First-principles data

When CoPdNi2Ge2Si2 (Pm) (1 + 1 superlattice) is calculated with GGA-PBEsol, the E_f is -0.49 eV/atom.